crystal  symmetry  system  method  remark  WF [eV]
NbAu2  Cmcm  (001) surface, 4.8 Å film  HSE06  -  4.67
BaZn₂AlGe (1 0 0) surface  No. 107  13.3 Å thick  r2SCAN+SOC  -  3.28
ZrIr₂Si  -  slab cut parallel to the (001) plane, thickness t ≈ 10 Å (ordered-cell indices), Ni substitution at the outermost Ir sites  PBEsol  -  4.23
SrPd₄Bi₂  -  slab cut parallel to the (001) plane, ~11 Å thick, indexed on the ordered crystal's axes  HSE03  -  3.91
HfZrCuSi₄  -  slab cut parallel to the (001) plane, ~7 Å thick, indexed on the ordered crystal's axes  SG4  -  4.25
Ni₂HfGe₂ (1 0 0) surface  No. 129  3.8 Å thick  HSE06  -  4.43
In3Se4  -  neutral Se vacancy (6-fold site) in a sheet, 28-atom cell  HSE06  doubtful  5.10
YZr4N4  I4/m  (001) surface, 6.8 Å film  r2SCAN  -  2.23